DFT results

Formula & Space group & System & Theory & Remark & Result \\
\hline
gaseous PdOF & - & name: fluorooxopalladium & ωB97X-D3(BJ) & - & net atomic charge of palladium in the Hirshfeld scheme 0.74 e; net atomic charge of oxygen in the Hirshfeld scheme -0.27 e; net atomic charge of fluorine in the Hirshfeld scheme -0.46 e; Hirshfeld ρ$_s$(Pd) 1.59; Hirshfeld ρ$_s$(O) 1.28; Hirshfeld ρ$_s$(F) 0.13 \\
amorphous In-Zn oxide (In:Zn = 1:3) & - & metal with a share of the trapped electrons at an O vacancy holding one H (charge -1; with two electrons trapped on metals) & DFT-r2SCAN & such values missed their lab check, which had only other elements; a learned potential made the glass; most sites may ionize in a larger cell; some sites include a lasting rearrangement of the glass; most sites are probably less stable than at charge +1 & average magnitude of C_Q = e²qQ/h for ¹¹⁵In over 5 sites where the species is In 196 MHz; lowest absolute value of C_Q(¹¹⁵In) across 5 sites occupied by indium 161 MHz; max abs(C_Q) for ¹¹⁵In over 5 sites where that atom is In 250 MHz; spread (1 s.d.) in the absolute value of the nuclear quadrupole coupling constant C_Q of ¹¹⁵In among 5 sites where the atom is indium 36 MHz \\
Y2Ni2Sn & Immm & r2SCAN structure, axes a < b < c & HSE06 + Boltzmann transport with a constant mean free path & the same calculation in r2SCAN missed its lab check & single-band carrier concentration at 295 K from the absolute value of the mean R$_H$ 2.70 ×10²² cm⁻³; Hall mobility per nanometre of carrier mean free path (T = 295 K) 1.28 cm²/Vs \\
an adlayer of SiF on Si-terminated C54-TiSi2(111) & - & 1.36 nm² cell & rev-vdW-DF2 & not checked against measurements; lies above a mixture of thinner and denser layers in rev-vdW-DF2 & average formation energy ΔE$_{form}$ per adsorbed species at 7.3 adsorbates/nm², with gaseous HF, SiH$_4$ and H$_2$ as references -1.48 eV \\
α-quartz SiO$_2$ & - & Na-B pair ($\mathrm{Na_{i}}$–$\mathrm{B_{Si}}$), defect charge +1, C1 point symmetry & RPBE at r²SCAN's lattice & - & interatomic distance d_B–O from the defect B, averaged over 3 adjacent O atoms 1.380 Å \\
monoclinic HfO2 & P21/c & In migration by the interstitial mechanism, path: the lowest for long-range travel within one plane, charge +1 & DFT-HSE06 & a rival form or path lies close; not checked against measurements & migration volume (positive if pressure raises the barrier) 5.9 Å^3; dE_m/dε for in-plane biaxial strain, (001) plane (ε > 0 in tension) -132 meV/%; strain sensitivity of the diffusion (migration) barrier, ∂E$_m$/∂ε, uniaxial stress along [100], tension positive -62 meV/% \\
HF attack on Si(CH$_2$SiH$_3$)(OH)$_2$-CH$_2$SiH$_3$ (a cluster representing SiC or SiCO) in water leading to Si–C cleavage & - & 1 M etchant, +3 explicit H2O, dissociative route & ωB97M-V/SMD//B3LYP-D4 & this method missed its lab check; no saddle was found, so a constrained structure stands in for it & ΔG‡(TS3) relative to separated reactants (Si–F formation + 3 H transfers, 25 °C) 131.4 kJ mol⁻¹ \\
amorphous InGaZnO$_4$ with a low mass density of 5.53 g cm⁻³ & - & O atom (bonded to 2 In and 1 Ga; 2.23 Å from the defect) at an O vacancy (charge +2; the missing O was bonded to 2 In, 1 Ga and 1 Zn; nearest metals Ga at 2.0 Å, Zn at 2.0 Å, In at 2.2 Å, In at 2.7 Å and In at 2.8 Å) & LAK on r²SCAN geometries & such values missed their lab check; a learned potential made the glass & electric quadrupole coupling constant C_Q of the O-17 nucleus 6.32 MHz \\
wurtzite ZnO & P6$_3$mc & Sn-on-Zn substitution ($\mathrm{Sn_{Zn}}$), charge +1, spin 1/2, about C3v symmetry, nucleus: O with 1 Sn at 2.02 Å and 3 Zn at 2.04 Å, 2.02 Å from the atom with the most spin, mean of 4 alike & PBEsol on HSE06 geometries & probably depends on the cell's size & ¹⁷O Fermi contact term -82.0 MHz; ¹⁷O dipolar hyperfine coupling T (A∥ = a$_{iso}$ + 2T) -5.79 MHz; ¹⁷O quadrupole coupling constant -2.97 MHz; ∫(ρ↑ − ρ↓) dV over the atom's Voronoi cell 0.051 electrons \\
L12 YPt$_3$ & Pm$\bar{3}$m & after r2SCAN structural relaxation & HSE06 + Boltzmann transport with a constant mean free path & not checked against measurements & transverse ordinary magnetoresistance Δρ/ρ$_0$ (three-axis mean, B × mean free path = 100 T·nm) 0.99 %; transverse ordinary magnetoresistance Δρ/ρ$_0$ (three-axis mean, B × mean free path = 1000 T·nm) 24 %; ordinary (orbital) longitudinal magnetoresistance averaged over three axes at a field–mean-free-path product of 100 T nm 0.52 %; ordinary (orbital) longitudinal magnetoresistance averaged over three axes at a field–mean-free-path product of 1000 T nm 19 % \\
Fe + Sr system (two neutral atoms in free space) & - & lowest-energy state found, classical scattering from the repulsive branch, as a function of c.m. collision energy & scalar-relativistic r²SCAN & not checked against measurements & momentum-transfer cross section at 100 eV 3.66 Å²; momentum-transfer cross section at 300 eV 2.35 Å²; momentum-transfer cross section at 1000 eV 1.33 Å²; momentum-transfer cross section at 3000 eV 0.676 Å² \\
Si-I & - & interstitial Y atom ($\mathrm{Y_{i}}$), charge 0, spin 3/2, about Td symmetry, nucleus: Si with 4 Si at 2.35 Å, 5.97 Å from the atom with the most spin, mean of 12 alike & DFT-HSE06 & the ground state is unsure; probably depends on the cell's size; the isotropic part lacks core polarization & ²⁹Si isotropic hyperfine coupling constant -6.03 MHz; ²⁹Si anisotropic hyperfine parameter b (with A∥ = a + 2b) -0.19 MHz \\
single-layer SnSe$_2$ stacked on polar single-layer CuInP$_2$Se$_6$ & - & √3×√3 on 1×1 cells, rotated by 30°, the polar layer strained to fit, as the polar layer's dipole switches from away from SnSe2 to toward it & optB86b-vdW & not checked against measurements & energy change ΔE -0.88 meV/Å^2; Δ[φ(vacuum above) − φ(vacuum below)] 0.543 V; change in conduction band offset (SnSe$_2$ CBM minus polar-layer CBM) -0.215 eV; change in the atom-averaged electrostatic potential difference V(SnSe$_2$) − V(polar layer) 0.245 V \\
[Sc(NH$_3$)(H$_2$O)$_7$]³⁺ in aqueous solution & - & square antiprism, S = 0 & B3LYP-D4/C-PCM with no outer waters & - & Sc–N distance to coordinated ammonia 2.282 Å; shortest bond distance between scandium and an aqua ligand 2.218 Å; largest Sc–O$_w$ bond distance 2.280 Å \\
a shorted capacitor of wurtzite Al0.67Sc0.33N (0001) between Mo(110) electrodes & - & 10 cation planes thick, ordered alloy with zigzag chains of the rarer cation, bcc Mo strained to fit the film, abrupt single-domain model & LDA on r²SCAN+rVV10 geometries & the same calculation in r2SCAN+rVV10 missed its lab check; includes any change in the interface's bonding & n-type SBH difference between polarization states (away from minus toward the electrode) -0.35 eV \\
TiCl4 adsorbed on GaAs(100)-(2×2), ending in As-S pairs & - & intact molecule, surface coverage 0.78 nm^-2 & ωB97M-V//r²SCAN+rVV10 & not checked against measurements & ΔE$_{ads}$ (negative means binding) -0.70 eV \\
gaseous WClBr2 & - & name: dibromochlorotungsten & ωB97M-V//ωB97X-D3(BJ) & a ground state's spin is unsure & change in cation energy upon geometry optimization from the neutral structure -0.26 eV \\
bare Cu(100) surface & - & ordered monolayer of the thiol C10H5F17S (R-SH → RS* + ½ H2, R = 1H,1H,2H,2H-perfluorodecyl), 2.25 molecules/nm², 1 per cell & rev-vdW-DF2 & this kind of calculation missed its lab check; without the metal adatoms that real thiolates bind; such tilts were far too large & tail-group tilt (from surface normal) 60 ° \\
beta-Si$_3$N$_4$ & - & Si antisite on the N site ($\mathrm{Si_{N}}$), N site with 3 Si ligands, mean bond length 1.73 Å, net spin moment 1 μB when the charge is +2 and 0 μB when it is +1 & HISS + one-dimensional multiphonon theory with HSE06 coupling & such values missed their lab check badly, and real capture can be far faster & direct multiphonon-emission cross section for valence-band hole capture at 300 K, q = +1 8.1e-22 cm² \\
Co substituting for Si at the coincidence interface of Si-terminated CoSi2(111) with bcc Ta(110) & - & 1 antisite per 1.22 nm², 5:8 surface-cell coincidence, twist 24.7°, Ta strain 0.5% and -1.5% & DFT-r2SCAN & not checked against measurements; an idealized interface, with no sites tried inside the Ta; the conductor would break within itself first & surface segregation energy of an antisite defect in bulk CoSi$_2$ to the CoSi$_2$ fracture surface, negative if bound -0.99 eV \\
AlN & P63mc & wurtzite structure, in shear on (10-10) along [-12-10], other stresses relaxed & DFT-r2SCAN & - & min. phonon freq. (21% shear strain, small-supercell q-points, excl. Γ acoustic modes, imaginary if < 0) 4.85 THz \\
step in which adsorbed Al(CH$_3$)$_3$ and adsorbed CuI react to give adsorbed Al(CH$_3$)$_3$I and adsorbed Cu on Al-terminated θ-CuAl$_2$(001) & - & - & RPBE//rev-vdW-DF2 & only an estimate, as no saddle converged; further bonds break past the saddle & E$_a$ relative to separately adsorbed reactants 0.88 eV \\
an extra Ru atom in amorphous LaAlO3 & - & charge +2, mean over cells' lowest sites & DFT-r2SCAN & this method missed its lab check; a learned potential made the glass & d$_{NN}$ of Ru 1.98 Å \\
the gas-phase ion-pair formation e⁻ + Ni(CO)3(py) → Ni(CO)3⁻ + pyridine⁺ + e⁻ & - & py: pyridine & r²SCAN-D4//ωB97X-D3(BJ) & not checked against measurements; the double hybrid and the other functionals disagree & 0 K thermochemical limit for the reaction 8.30 eV \\